Relaxed structures from a DFT study of Sc on Hf's site next to Y on Zr's site in HfZrO4 (Pc)

They can include metastable forms and reference structures, such as a clean host or a free molecule. Learned potentials proposed many of the starting structures, and made any amorphous part.

A periodic cell (Hf23O96ScYZr23), relaxed in HSE06:
144
Lattice="-5.2703 -10.0914 5.0721 -5.2277 5.0457 -10.1443 5.2845 -5.0457 -10.1443" pbc="T T T"
Zr -0.108 -1.206 -17.755
O -1.414 -4.923 -16.537
O -1.364 0.22 -16.496
O -0.765 -2.213 -16.1
Sc 0.126 -3.938 -15.356
Hf -2.383 -1.145 -15.331
Hf -2.417 -6.231 -15.211
O -3.894 -5.326 -14.006
O -1.139 -4.998 -14.025
O -3.738 -0.212 -13.968
O -1.177 0.197 -13.946
O -0.118 -2.674 -13.608
O -1.515 -2.288 -13.568
O -4.488 -2.8 -13.49
O -4.541 -7.946 -13.373
O -1.907 -7.247 -13.392
Zr -2.75 -8.907 -12.656
Zr -5.378 -6.222 -12.686
Zr -0.113 -6.21 -12.694
Y -2.749 -3.943 -12.659
Zr -2.765 1.194 -12.697
Zr 2.646 -3.944 -12.61
Zr -0.083 -0.932 -12.53
O -4.03 -10.274 -11.378
O -1.391 -9.924 -11.399
O -4.022 -5.288 -11.361
O 1.303 -5.227 -11.411
O -1.279 -4.904 -11.357
O 3.922 -4.889 -11.381
O -3.995 -0.189 -11.419
O -1.384 0.234 -11.384
O 1.84 -2.769 -11.029
O -0.697 -7.271 -10.886
O -5.959 -7.246 -10.864
O -5.957 -2.208 -10.892
O -0.721 -2.157 -10.882
O -3.327 2.203 -10.903
O -3.312 -7.919 -10.824
O -3.346 -2.837 -10.754
Hf -2.466 -11.288 -10.157
Hf 0.195 -3.869 -10.165
Hf -5.05 1.159 -10.156
Hf -5.05 -8.895 -10.137
Hf 0.19 -8.929 -10.14
Hf 2.829 -6.258 -10.139
Hf -2.408 -6.221 -10.14
Hf -5.044 -3.872 -10.122
Hf -2.435 -1.178 -10.098
O -1.189 -9.927 -8.866
O -3.798 -5.242 -8.855
O 1.447 -5.203 -8.903
O -6.43 -4.874 -8.872
O 4.071 -4.877 -8.883
O -1.177 -4.849 -8.864
O -3.816 -0.173 -8.878
O -6.434 0.172 -8.902
O -1.17 0.186 -8.85
O -3.808 -10.282 -8.816
O -2.036 -12.302 -8.361
O 0.713 -7.908 -8.358
O 3.331 -7.235 -8.384
O 0.735 -2.839 -8.38
O -7.177 -2.194 -8.364
O -4.527 2.182 -8.384
O -4.541 -7.933 -8.301
O -7.158 -7.221 -8.337
O -1.901 -7.214 -8.346
O -4.551 -2.896 -8.295
O -1.905 -2.162 -8.305
Zr -0.156 -11.274 -7.602
Zr -2.74 -8.867 -7.582
Zr 2.488 -8.918 -7.617
Zr -5.388 -6.216 -7.596
Zr -0.136 -6.227 -7.615
Zr -8.02 -3.861 -7.594
Zr -2.767 -3.857 -7.593
Zr 2.49 -3.851 -7.632
Zr -5.406 -1.195 -7.605
Zr -0.135 -1.175 -7.582
Zr -2.792 1.188 -7.57
O 1.199 -10.267 -6.368
O 1.255 -5.231 -6.362
O -4.006 -0.25 -6.351
O -1.412 -9.926 -6.325
O -9.278 -5.238 -6.318
O -4.015 -5.222 -6.325
O -6.657 -4.87 -6.334
O -1.373 -4.851 -6.333
O -1.397 0.2 -6.303
O -4.001 -10.174 -6.244
O -0.761 -12.325 -5.826
O -3.33 -7.858 -5.775
O 1.912 -7.898 -5.814
O -5.953 -7.209 -5.773
O -0.723 -7.243 -5.836
O -8.612 -2.865 -5.795
O -3.312 -2.863 -5.768
O 1.914 -2.847 -5.823
O -5.984 -2.228 -5.822
O -0.711 -2.178 -5.776
O -3.395 2.214 -5.827
Hf -2.45 -11.253 -5.059
Hf 0.188 -8.913 -5.075
Hf -7.701 -6.222 -5.064
Hf -2.427 -6.195 -5.062
Hf -5.063 -3.865 -5.072
Hf 0.191 -3.868 -5.095
Hf -2.47 -1.144 -5.053
Hf 0.206 -13.964 -5.043
Hf -5.066 -8.835 -4.977
O -3.813 -10.256 -3.767
O -1.216 -9.888 -3.801
O -9.057 -5.222 -3.795
O -3.813 -5.212 -3.796
O -6.439 -4.86 -3.799
O -1.167 -4.853 -3.811
O -3.796 0.026 -3.788
O -1.144 0.156 -3.783
O -1.915 -12.274 -3.306
O -7.165 -7.238 -3.271
O -1.917 -7.212 -3.269
O 0.711 -2.888 -3.294
O -4.525 -2.822 -3.304
O -4.535 -7.893 -3.219
O -1.936 -2.143 -3.237
Zr -2.759 -8.9 -2.509
Zr -5.423 -6.205 -2.516
Zr -0.143 -6.235 -2.542
Zr -2.773 -3.853 -2.532
Zr -0.113 -1.212 -2.527
O -1.403 -9.918 -1.258
O -4.042 -5.228 -1.265
O -1.408 -4.863 -1.275
O -4.033 -10.272 -1.241
O -3.353 -7.903 -0.705
O -5.995 -7.234 -0.706
O -3.358 -2.871 -0.733
O -0.723 -2.211 -0.741
Hf -2.448 -11.264 0.006
Hf -5.08 -8.911 0.006
Hf -2.451 -6.217 -0.008
O -3.816 -10.271 1.281
O -3.838 -5.234 1.257
O -4.603 -7.919 1.822

A periodic cell (Hf23O96ScYZr23, charge -2), relaxed in HSE06:
144
Lattice="-5.2703 -10.0914 5.0721 -5.2277 5.0457 -10.1443 5.2845 -5.0457 -10.1443" pbc="T T T"
Zr -0.119 -1.208 -17.724
O -1.406 -4.908 -16.517
O -1.366 0.208 -16.487
O -0.689 -2.181 -15.974
Hf -2.41 -6.204 -15.202
Sc 0.227 -3.865 -15.185
Hf -2.384 -1.178 -15.224
O -3.881 -5.303 -13.995
O -1.127 -4.939 -13.991
O -3.795 -0.154 -13.968
O -1.159 0.261 -13.961
O -4.584 -2.824 -13.466
O -4.544 -7.942 -13.373
O -1.902 -7.239 -13.398
O 0.75 -2.866 -13.353
O -1.852 -2.041 -13.45
Zr -2.752 -8.912 -12.668
Zr -5.37 -6.209 -12.68
Zr -0.116 -6.213 -12.691
Zr 2.489 -3.864 -12.681
Y -2.713 -3.849 -12.667
Zr -0.129 -1.178 -12.698
Zr -2.744 1.177 -12.69
O -4.012 -10.273 -11.403
O -1.386 -9.927 -11.405
O -4.03 -5.266 -11.355
O 1.278 -5.246 -11.4
O 3.889 -4.854 -11.403
O -4 -0.188 -11.418
O -1.371 0.196 -11.403
O -1.296 -4.92 -11.349
O -3.308 -7.909 -10.852
O -0.696 -7.275 -10.866
O -5.956 -2.192 -10.877
O -0.709 -2.204 -10.874
O -3.315 2.185 -10.871
O -5.953 -7.228 -10.849
O 1.943 -2.869 -10.836
O -3.353 -2.835 -10.717
Hf -5.052 -8.903 -10.153
Hf -5.051 1.169 -10.153
Hf -2.438 -11.282 -10.144
Hf 0.202 -8.922 -10.141
Hf -2.417 -6.22 -10.137
Hf 2.837 -6.219 -10.147
Hf -5.046 -3.865 -10.118
Hf 0.202 -3.887 -10.148
Hf -2.422 -1.168 -10.127
O -3.807 -10.269 -8.877
O -1.178 -9.907 -8.872
O -3.802 -5.231 -8.851
O 1.448 -5.228 -8.88
O -6.436 -4.867 -8.868
O -1.18 -4.857 -8.851
O 4.073 -4.874 -8.878
O -3.818 -0.179 -8.883
O -6.432 0.18 -8.892
O -1.178 0.179 -8.87
O -7.169 -2.184 -8.352
O -4.535 2.18 -8.362
O -1.903 -12.267 -8.337
O -4.531 -7.908 -8.329
O 0.713 -7.916 -8.339
O -7.172 -7.202 -8.318
O -1.911 -7.222 -8.329
O 3.34 -7.226 -8.348
O -4.566 -2.891 -8.264
O 0.71 -2.869 -8.328
O -1.916 -2.158 -8.3
Zr -0.139 -11.272 -7.602
Zr -2.768 -8.91 -7.601
Zr 2.496 -8.918 -7.6
Zr -5.394 -6.227 -7.598
Zr -0.141 -6.231 -7.597
Zr -8.018 -3.854 -7.591
Zr -2.774 -3.854 -7.593
Zr 2.487 -3.861 -7.609
Zr -5.398 -1.163 -7.574
Zr -0.139 -1.182 -7.592
Zr -2.79 1.18 -7.579
O 1.219 -10.262 -6.356
O -4.017 -10.276 -6.323
O -1.403 -9.913 -6.332
O -9.279 -5.234 -6.327
O -4.024 -5.237 -6.319
O 1.225 -5.217 -6.344
O -6.655 -4.87 -6.325
O -1.399 -4.857 -6.323
O -3.994 -0.217 -6.338
O -1.381 0.199 -6.326
O -0.705 -12.276 -5.782
O -3.338 -7.905 -5.787
O 1.914 -7.9 -5.795
O -5.956 -7.234 -5.784
O -0.726 -7.238 -5.808
O -8.595 -2.859 -5.787
O -3.319 -2.876 -5.756
O 1.921 -2.847 -5.796
O -5.97 -2.213 -5.794
O -0.702 -2.177 -5.782
O -3.32 2.204 -5.822
Hf 0.188 -13.964 -5.057
Hf -2.447 -11.268 -5.065
Hf -5.074 -8.925 -5.068
Hf 0.182 -8.923 -5.069
Hf -7.7 -6.229 -5.063
Hf -2.447 -6.218 -5.069
Hf -5.071 -3.871 -5.064
Hf 0.187 -3.867 -5.071
Hf -2.457 -1.156 -5.07
O -3.831 -10.278 -3.798
O -1.229 -9.89 -3.802
O -9.067 -5.225 -3.806
O -3.826 -5.234 -3.8
O -6.445 -4.873 -3.802
O -1.197 -4.86 -3.81
O -3.793 -0.195 -3.782
O -1.187 0.181 -3.805
O -1.925 -12.26 -3.256
O -4.559 -7.925 -3.257
O -7.177 -7.229 -3.261
O -1.958 -7.202 -3.254
O -4.553 -2.883 -3.258
O 0.709 -2.859 -3.266
O -1.919 -2.176 -3.252
Zr -2.781 -8.907 -2.53
Zr -5.411 -6.234 -2.529
Zr -0.154 -6.228 -2.545
Zr -2.784 -3.859 -2.534
Zr -0.152 -1.177 -2.532
O -4.032 -10.274 -1.254
O -1.412 -9.903 -1.258
O -4.035 -5.234 -1.263
O -1.408 -4.853 -1.264
O -3.35 -7.903 -0.717
O -5.962 -7.229 -0.708
O -3.34 -2.865 -0.717
O -0.715 -2.188 -0.726
Hf -2.449 -11.262 0.006
Hf -5.081 -8.916 0.007
Hf -2.447 -6.22 -0.002
O -3.831 -10.263 1.272
O -3.831 -5.234 1.263
O -4.567 -7.917 1.819

A periodic cell (Hf23O96ScYZr23), relaxed in DD-r2SCAN (20.5% exact exchange):
144
Lattice="-5.2573 -10.0683 5.0593 -5.2122 5.0342 -10.1186 5.2723 -5.0342 -10.1186" pbc="T T T"
Zr -0.105 -1.205 -17.713
O -1.403 -4.914 -16.498
O -1.351 0.218 -16.454
O -0.756 -2.209 -16.05
Sc 0.128 -3.934 -15.317
Hf -2.372 -1.147 -15.291
Hf -2.412 -6.218 -15.177
O -3.889 -5.323 -13.974
O -1.142 -4.987 -13.995
O -3.732 -0.227 -13.934
O -1.178 0.192 -13.914
O -0.108 -2.69 -13.559
O -1.505 -2.286 -13.53
O -4.487 -2.81 -13.447
O -4.537 -7.942 -13.331
O -1.91 -7.223 -13.348
Zr -5.363 -6.213 -12.655
Zr -0.112 -6.198 -12.665
Zr -2.756 1.184 -12.665
Zr -2.742 -8.892 -12.626
Y -2.739 -3.937 -12.632
Zr 2.636 -3.937 -12.582
Zr -0.076 -0.937 -12.501
O -4.011 -10.258 -11.352
O -1.38 -9.902 -11.372
O 1.305 -5.221 -11.383
O 3.916 -4.877 -11.356
O -3.976 -0.198 -11.39
O -1.37 0.234 -11.355
O -4.005 -5.284 -11.333
O -1.269 -4.894 -11.331
O 1.835 -2.767 -10.993
O -5.938 -2.203 -10.853
O -3.315 2.189 -10.864
O -3.301 -7.909 -10.785
O -0.692 -7.254 -10.846
O -5.94 -7.231 -10.825
O -0.718 -2.153 -10.845
O -3.333 -2.84 -10.716
Hf -2.459 -11.265 -10.133
Hf -5.037 -8.883 -10.113
Hf 0.189 -8.915 -10.117
Hf -2.404 -6.208 -10.118
Hf 2.82 -6.245 -10.116
Hf -5.033 -3.871 -10.099
Hf 0.193 -3.866 -10.14
Hf -2.431 -1.176 -10.073
Hf -5.038 1.15 -10.131
O 1.434 -5.202 -8.884
O -6.421 -4.861 -8.854
O 4.051 -4.862 -8.866
O -3.816 -0.185 -8.86
O -6.426 0.176 -8.884
O -3.802 -10.268 -8.801
O -1.194 -9.9 -8.847
O -3.797 -5.242 -8.838
O -1.183 -4.834 -8.847
O -1.176 0.189 -8.832
O 3.313 -7.209 -8.353
O -4.524 2.161 -8.354
O -2.035 -12.266 -8.331
O -4.538 -7.932 -8.27
O 0.702 -7.906 -8.327
O -7.147 -7.201 -8.307
O -1.905 -7.188 -8.316
O -4.548 -2.905 -8.266
O 0.725 -2.847 -8.349
O -7.166 -2.182 -8.336
O -1.909 -2.151 -8.275
Zr -0.155 -11.251 -7.587
Zr -2.73 -8.851 -7.566
Zr 2.482 -8.903 -7.6
Zr -5.373 -6.206 -7.579
Zr -0.135 -6.214 -7.598
Zr -7.999 -3.858 -7.577
Zr -2.76 -3.854 -7.577
Zr 2.484 -3.848 -7.614
Zr -5.392 -1.195 -7.589
Zr -0.134 -1.174 -7.564
Zr -2.785 1.178 -7.553
O 1.203 -10.252 -6.352
O -1.4 -9.904 -6.31
O -9.248 -5.234 -6.304
O -3.997 -5.218 -6.31
O 1.259 -5.227 -6.345
O -6.633 -4.861 -6.319
O -1.362 -4.841 -6.319
O -3.988 -0.259 -6.336
O -1.386 0.198 -6.288
O -3.982 -10.157 -6.231
O -0.759 -12.299 -5.801
O 1.91 -7.889 -5.786
O -0.72 -7.227 -5.811
O -8.588 -2.868 -5.769
O 1.911 -2.849 -5.796
O -5.968 -2.225 -5.799
O -3.382 2.201 -5.802
O -3.32 -7.848 -5.748
O -5.935 -7.193 -5.746
O -3.301 -2.866 -5.742
O -0.707 -2.175 -5.749
Hf 0.186 -8.9 -5.064
Hf -7.683 -6.209 -5.052
Hf -2.422 -6.183 -5.052
Hf -5.052 -3.863 -5.062
Hf 0.19 -3.866 -5.083
Hf 0.203 -13.939 -5.033
Hf -2.444 -11.228 -5.047
Hf -5.055 -8.823 -4.968
Hf -2.464 -1.145 -5.041
O -3.812 -10.245 -3.763
O -1.221 -9.862 -3.796
O -9.043 -5.222 -3.79
O -3.813 -5.214 -3.791
O -6.432 -4.846 -3.794
O -1.173 -4.839 -3.806
O -3.795 0.014 -3.781
O -1.15 0.157 -3.779
O -1.92 -12.24 -3.289
O -7.156 -7.214 -3.254
O -1.922 -7.188 -3.251
O 0.699 -2.899 -3.275
O -4.523 -2.832 -3.287
O -4.534 -7.892 -3.202
O -1.942 -2.131 -3.218
Zr -2.753 -8.885 -2.504
Zr -5.408 -6.194 -2.513
Zr -0.143 -6.224 -2.537
Zr -2.768 -3.851 -2.529
Zr -0.114 -1.212 -2.523
O -1.394 -9.896 -1.256
O -4.024 -5.224 -1.263
O -1.398 -4.853 -1.273
O -4.016 -10.257 -1.239
O -3.343 -7.893 -0.693
O -5.976 -7.218 -0.692
O -3.348 -2.873 -0.72
O -0.719 -2.205 -0.727
Hf -2.445 -11.241 0.004
Hf -5.069 -8.898 0.004
Hf -2.448 -6.205 -0.01
O -3.839 -5.235 1.25
O -3.816 -10.26 1.274
O -4.599 -7.917 1.826

A periodic cell (Hf23O96ScYZr23, charge -2), relaxed in DD-r2SCAN (20.5% exact exchange):
144
Lattice="-5.2573 -10.0683 5.0593 -5.2122 5.0342 -10.1186 5.2723 -5.0342 -10.1186" pbc="T T T"
Zr -0.112 -1.202 -17.681
O -1.388 -4.889 -16.474
O -1.349 0.213 -16.447
O -0.68 -2.169 -15.921
Hf -2.4 -6.187 -15.165
Sc 0.227 -3.86 -15.151
Hf -2.375 -1.171 -15.187
O -3.873 -5.297 -13.962
O -1.127 -4.923 -13.958
O -3.792 -0.161 -13.936
O -1.161 0.268 -13.931
O -1.902 -7.211 -13.355
O -4.579 -2.831 -13.42
O -1.856 -2.022 -13.404
O -4.537 -7.935 -13.329
O 0.74 -2.872 -13.306
Zr -0.111 -6.198 -12.66
Zr 2.486 -3.857 -12.651
Zr -0.125 -1.173 -12.667
Zr -2.733 1.172 -12.659
Zr -2.741 -8.893 -12.638
Zr -5.352 -6.194 -12.649
Y -2.701 -3.839 -12.637
O -3.989 -10.253 -11.374
O -1.37 -9.9 -11.376
O 1.285 -5.237 -11.372
O 3.89 -4.839 -11.376
O -3.978 -0.192 -11.389
O -1.355 0.2 -11.375
O -4.009 -5.258 -11.328
O -1.283 -4.906 -11.322
O -3.293 -7.895 -10.812
O -0.688 -7.254 -10.825
O -5.931 -7.207 -10.808
O 1.944 -2.867 -10.795
O -5.933 -2.183 -10.837
O -0.701 -2.195 -10.833
O -3.3 2.175 -10.831
O -3.335 -2.835 -10.676
Hf -2.429 -11.254 -10.12
Hf -5.036 -8.885 -10.129
Hf 0.204 -8.905 -10.116
Hf -2.409 -6.203 -10.113
Hf 2.831 -6.203 -10.123
Hf -5.032 -3.859 -10.094
Hf 0.204 -3.88 -10.123
Hf -2.414 -1.163 -10.103
Hf -5.035 1.164 -10.129
O -3.802 -10.253 -8.859
O -1.181 -9.877 -8.854
O 1.438 -5.224 -8.862
O 4.056 -4.854 -8.86
O -3.814 -0.186 -8.865
O -6.422 0.188 -8.874
O -1.181 0.186 -8.852
O -3.798 -5.226 -8.833
O -6.425 -4.849 -8.849
O -1.183 -4.838 -8.833
O -1.905 -12.227 -8.305
O -4.524 -7.901 -8.297
O 0.705 -7.909 -8.307
O -7.16 -7.175 -8.286
O -1.912 -7.194 -8.298
O 3.326 -7.197 -8.316
O 0.702 -2.874 -8.297
O -7.156 -2.167 -8.321
O -1.917 -2.14 -8.268
O -4.529 2.163 -8.331
O -4.56 -2.896 -8.234
Zr -0.135 -11.245 -7.585
Zr -2.757 -8.891 -7.584
Zr 2.493 -8.898 -7.582
Zr -5.377 -6.212 -7.581
Zr -0.137 -6.215 -7.58
Zr 2.483 -3.853 -7.592
Zr -7.993 -3.847 -7.573
Zr -2.763 -3.847 -7.576
Zr -5.381 -1.16 -7.558
Zr -0.136 -1.177 -7.574
Zr -2.779 1.175 -7.561
O -3.996 -10.257 -6.308
O 1.228 -10.244 -6.339
O -1.388 -9.887 -6.317
O -9.244 -5.226 -6.312
O -4.003 -5.229 -6.305
O 1.233 -5.209 -6.329
O -6.627 -4.855 -6.31
O -1.384 -4.842 -6.309
O -3.972 -0.223 -6.324
O -1.366 0.203 -6.311
O -0.698 -12.244 -5.755
O -3.324 -7.892 -5.759
O 1.914 -7.886 -5.767
O -5.935 -7.213 -5.756
O -0.719 -7.217 -5.781
O -8.567 -2.857 -5.759
O 1.921 -2.845 -5.768
O -5.95 -2.203 -5.769
O -0.695 -2.167 -5.754
O -3.306 2.194 -5.795
O -3.305 -2.875 -5.729
Hf -2.439 -11.239 -5.053
Hf -5.059 -8.907 -5.056
Hf 0.183 -8.904 -5.057
Hf -7.679 -6.212 -5.051
Hf -2.44 -6.202 -5.058
Hf -5.056 -3.865 -5.053
Hf 0.188 -3.861 -5.06
Hf -2.448 -1.152 -5.058
Hf 0.189 -13.934 -5.046
O -3.828 -10.261 -3.793
O -1.231 -9.861 -3.797
O -9.051 -5.221 -3.8
O -3.824 -5.23 -3.795
O -6.436 -4.855 -3.796
O -1.202 -4.841 -3.805
O -3.788 -0.202 -3.778
O -1.19 0.188 -3.8
O -1.927 -12.221 -3.238
O -4.554 -7.918 -3.238
O -7.164 -7.201 -3.243
O -1.959 -7.174 -3.236
O -4.548 -2.888 -3.24
O 0.7 -2.864 -3.248
O -1.921 -2.16 -3.233
Zr -2.772 -8.887 -2.525
Zr -5.395 -6.218 -2.524
Zr -0.151 -6.212 -2.541
Zr -2.775 -3.852 -2.53
Zr -0.149 -1.173 -2.527
O -4.012 -10.254 -1.251
O -1.399 -9.877 -1.256
O -4.015 -5.226 -1.261
O -1.395 -4.838 -1.263
O -3.336 -7.889 -0.702
O -5.941 -7.207 -0.693
O -3.327 -2.863 -0.703
O -0.709 -2.179 -0.712
Hf -2.443 -11.234 0.005
Hf -5.067 -8.897 0.006
Hf -2.44 -6.203 -0.004
O -3.828 -10.247 1.265
O -3.828 -5.229 1.256
O -4.563 -7.911 1.825

A periodic cell (Hf23O96ScYZr23), relaxed in r2SCAN:
144
Lattice="-5.2808 -10.1022 5.078 -5.2348 5.0511 -10.1561 5.2962 -5.0511 -10.1561" pbc="T T T"
Zr -0.104 -1.208 -17.782
O -1.412 -4.93 -16.556
O -1.359 0.221 -16.514
O -0.758 -2.217 -16.109
Sc 0.127 -3.947 -15.377
Hf -2.38 -1.149 -15.352
Hf -2.421 -6.239 -15.236
O -3.901 -5.346 -14.027
O -1.145 -5.003 -14.048
O -3.741 -0.235 -13.984
O -1.178 0.199 -13.968
O -0.103 -2.702 -13.607
O -1.526 -2.288 -13.578
O -4.509 -2.826 -13.496
O -4.561 -7.972 -13.381
O -1.923 -7.245 -13.397
Zr -2.752 -8.923 -12.675
Zr -5.385 -6.233 -12.705
Zr -0.11 -6.219 -12.715
Y -2.752 -3.956 -12.681
Zr -2.766 1.188 -12.716
Zr 2.647 -3.95 -12.63
Zr -0.074 -0.937 -12.549
O -4.032 -10.293 -11.39
O -1.389 -9.935 -11.41
O -4.024 -5.302 -11.373
O 1.307 -5.239 -11.423
O -1.278 -4.909 -11.37
O 3.932 -4.894 -11.395
O -3.996 -0.199 -11.428
O -1.379 0.234 -11.395
O 1.848 -2.776 -11.026
O -5.965 -7.256 -10.861
O -0.694 -7.281 -10.884
O -5.963 -2.213 -10.89
O -0.717 -2.162 -10.878
O -3.328 2.198 -10.902
O -3.315 -7.933 -10.823
O -3.346 -2.847 -10.756
Hf -2.47 -11.305 -10.172
Hf -5.057 -8.912 -10.153
Hf 0.19 -8.946 -10.157
Hf 2.834 -6.267 -10.157
Hf -2.412 -6.23 -10.157
Hf 0.195 -3.879 -10.18
Hf -5.058 1.154 -10.172
Hf -5.052 -3.884 -10.139
Hf -2.438 -1.181 -10.114
O -1.194 -9.931 -8.88
O -3.808 -5.262 -8.87
O 1.445 -5.223 -8.917
O -6.444 -4.873 -8.887
O 4.074 -4.876 -8.899
O -1.184 -4.848 -8.878
O -3.827 -0.188 -8.892
O -6.45 0.179 -8.917
O -1.176 0.192 -8.865
O -3.814 -10.304 -8.834
O -2.047 -12.306 -8.363
O 0.701 -7.935 -8.358
O 3.323 -7.23 -8.385
O 0.723 -2.861 -8.378
O -7.201 -2.187 -8.367
O -4.548 2.166 -8.386
O -4.561 -7.96 -8.301
O -7.182 -7.222 -8.338
O -1.917 -7.21 -8.347
O -4.571 -2.917 -8.298
O -1.922 -2.155 -8.306
Zr -0.154 -11.289 -7.618
Zr -2.741 -8.881 -7.596
Zr 2.494 -8.932 -7.632
Zr -5.395 -6.226 -7.61
Zr -0.133 -6.235 -7.629
Zr -8.032 -3.871 -7.608
Zr -2.77 -3.867 -7.608
Zr 2.496 -3.862 -7.646
Zr -5.414 -1.199 -7.62
Zr -0.134 -1.178 -7.595
Zr -2.796 1.183 -7.584
O 1.207 -10.287 -6.373
O 1.261 -5.245 -6.366
O -4.009 -0.262 -6.356
O -1.408 -9.936 -6.33
O -9.292 -5.253 -6.324
O -4.018 -5.236 -6.33
O -6.666 -4.878 -6.339
O -1.371 -4.856 -6.339
O -1.396 0.198 -6.309
O -3.999 -10.192 -6.249
O -0.759 -12.34 -5.818
O -3.333 -7.872 -5.767
O 1.919 -7.913 -5.805
O -0.722 -7.254 -5.83
O -5.961 -7.22 -5.765
O -8.625 -2.876 -5.788
O -3.316 -2.873 -5.76
O 1.92 -2.856 -5.814
O -5.994 -2.235 -5.818
O -0.711 -2.185 -5.768
O -3.397 2.21 -5.823
Hf 0.206 -13.985 -5.054
Hf -2.452 -11.266 -5.068
Hf 0.189 -8.929 -5.087
Hf -7.716 -6.231 -5.074
Hf -2.431 -6.203 -5.072
Hf -5.073 -3.876 -5.084
Hf 0.192 -3.878 -5.105
Hf -2.475 -1.147 -5.063
Hf -5.075 -8.851 -4.988
O -3.824 -10.283 -3.775
O -1.221 -9.892 -3.81
O -9.078 -5.242 -3.804
O -3.825 -5.234 -3.804
O -6.456 -4.859 -3.808
O -1.173 -4.853 -3.819
O -3.811 0.013 -3.796
O -1.15 0.16 -3.794
O -1.932 -12.278 -3.3
O -7.193 -7.236 -3.266
O -1.934 -7.21 -3.264
O 0.699 -2.913 -3.288
O -4.548 -2.845 -3.3
O -4.557 -7.921 -3.214
O -1.956 -2.135 -3.231
Zr -2.764 -8.915 -2.516
Zr -5.432 -6.214 -2.525
Zr -0.141 -6.245 -2.549
Zr -2.778 -3.864 -2.54
Zr -0.114 -1.217 -2.536
O -1.403 -9.929 -1.258
O -4.046 -5.242 -1.265
O -1.407 -4.869 -1.275
O -4.037 -10.292 -1.24
O -3.358 -7.917 -0.693
O -6.004 -7.245 -0.693
O -3.363 -2.881 -0.72
O -0.723 -2.216 -0.729
Hf -2.454 -11.279 0.002
Hf -5.091 -8.927 0.002
Hf -2.457 -6.226 -0.012
O -3.828 -10.298 1.279
O -3.851 -5.255 1.254
O -4.623 -7.945 1.832
